hydroxylated wurtzite ZnO(0001), with 5.6 bridging OH per nm², Zn atom (in C2H5Zn; bonded to C, and to 2 O of the surface) of the adsorbed product of the step O-H* + ZnEt2 → O-ZnEt* + C2H6, coverage 0.92 per nm² by PBEsol ΔSCF on r2SCAN+rVV10 geometries (remark: not checked against measurements; the slab has an unscreened polarization field; the product may have lower forms) → core-level Zn 2p3/2 binding-energy shift (relative to Zn bonded to 2 C in gaseous ZnEt2) -3.61 eV
clean amorphous InGaZnO₄, surface Zn atom (bonded to 3 O, and to O of the adsorbate; 1.3 Å below the adsorbate-free surface's top heavy atom) beside reacted H2O2 (split into HO2 (on Zn) and H (on O)), at a coverage of 0.86/nm² by PBEsol ΔSCF on r2SCAN+rVV10 geometries (remark: its lab check passed, but had no case like this; one small patch, and a learned potential made the glass; other products may be lower) → Zn 2p3/2 binding energy shift relative to the substrate peak 0.63 eV